NaCo3CrS5 [R3m] / r2SCAN meta-GGA / largest atomic moment: 2.76 μB / magnetisation: 0.00 T / lead of parallel spins over the best other order: -125 meV per magnetic atom
Mn2Ni4AlSn [P4/mmm] / r2SCAN meta-GGA / net moment: 1.20 μB/atom
La2O2Te [I4/mmm] / HSE06 hybrid DFT / energy of formation: -3.18 eV/atom
Rb2AlNbO5 [P-6m2] / r2SCAN meta-GGA / volume: 15.9 Å³/atom